Calculations on ordered PbZr₀.₄Ti₀.₆O₃ (space group Cm, no. 8) with r2SCAN yield a net magnetic moment of 0.00 μB/atom. Calculations on Sr5In3 (space group I4/mcm) with r2SCAN (remark: the magnetic order is undecided) yield a net magnetic moment of 0.04 μB/atom. Calculations on Pb₇MgZr₈O₂₄ (space group P1, no. 1) with B3LYP yield a net magnetic moment of 0.00 μB/atom. Calculations on Ba₂CuO₂Br₂ (space group I4/mmm, no. 139) with r²SCAN+rVV10 yield a net magnetic moment of 0.00 μB/atom. Calculations on cubic dizirconium carbide with r2SCAN yield a net magnetic moment of 0.00 μB/atom. With r²SCAN+rVV10, we obtain for antiperovskite Sr₃PbO a net magnetic moment of 0.00 μB/atom. With r2SCAN, we obtain for Ti4NbC3N2 (space group R-3m) a net magnetic moment of 0.00 μB/atom. With r2SCAN, we obtain for ZrGa (space group Cmcm, no. 63) a net magnetic moment of 0.00 μB/atom. With r2SCAN, we obtain for Ag₂CuSbO₄ (space group P1, no. 1) a net magnetic moment of 0.00 μB/atom. With optB86b-vdW, we obtain for CdI2-type manganese(II) iodide a net magnetic moment of 0.00 μB/atom. Calculations on kesterite Ag₂ZnGeS₄ with HSE06 yield a net magnetic moment of 0.00 μB/atom. With r²SCAN+U, we obtain for magnesium chromate (space group Cmcm, no. 63) a net magnetic moment of 0.00 μB/atom. Calculations on Ag₁₆Zn₈SbSi₇O₃₂ (space group P1, no. 1) with r²SCANh yield a net magnetic moment of 0.00 μB/atom. Calculations on MnSb₃ (space group Im-3, no. 204) with r2SCAN yield a net magnetic moment of 0.50 μB/atom. With r2SCAN, we obtain for YPd₂P₂ (space group I4/mmm, no. 139) a net magnetic moment of 0.00 μB/atom. Calculations on MnSn₃Ge₈Te₁₂ (space group Cm, no. 8) with r²SCAN+rVV10 (remark: the magnetic order is undecided) yield a net magnetic moment of 0.00 μB/atom.